Calculated properties

Compound & Space group & Functional & Calculated smallest direct gap [eV] \\
\hline
BiNa3Se4 & I-42m & HSE06 & 1.750 \\
Ba3Se2Te & P-3m1 & HSE06 & 2.802 \\